* MnCoNi2 [P4/mmm], Fe substituting for Co, 12.5% Fe: r2SCAN mean density of states in a window of roughly ±0.4 eV centred on E_F 0.614 states/eV per atom, spin polarisation near the Fermi level -47.85 %, total magnetic moment per cell 54.23 Bohr magnetons, maximum site-projected spin moment 3.517 Bohr magnetons
* Rh3Zn [R-3m]: vdW-DF2 mean density of states in a window of roughly ±0.4 eV centred on E_F 1.147 states/eV per atom
* intermetallic La5Zn2Sn [I4/mcm], neutral lanthanum self-interstitial, 32-atom cell: r2SCAN mean density of states in a window of roughly ±0.4 eV centred on E_F 0.934 states/eV per atom
* cubic SnNi2U, neutral tin monovacancy, 32-atom cell: PBEsol (remark: doubtful) mean density of states in a window of roughly ±0.4 eV centred on E_F 1.600 states/eV per atom, spin polarisation near the Fermi level 40.53 %, total magnetic moment per cell 9.823 Bohr magnetons
* intermetallic LaAuGa2 [R-3m], neutral gallium antisite on the gold site, 32-atom cell: r2SCAN+SOC mean density of states in a window of roughly ±0.4 eV centred on E_F 0.419 states/eV per atom
* MoVS3Te [P-6m2], W substituting for Mo (next to 6 S), 1 in 6: rVV10 mean density of states in a window of roughly ±0.4 eV centred on E_F 0.392 states/eV per atom, spin polarisation near the Fermi level -28.35 %, total magnetic moment per cell 4.605 Bohr magnetons, maximum site-projected spin moment 0.719 Bohr magnetons
* ZrCo3B2 (zirconium cobalt boride) [R-3m], tungsten-on-zirconium substitution (site 1 of 2), 1 in 6: v2-sregTM mean density of states in a window of roughly ±0.4 eV centred on E_F 0.512 states/eV per atom
* La6ZnIn5 [Cmmm]: r2SCAN mean density of states in a window of roughly ±0.4 eV centred on E_F 0.678 states/eV per atom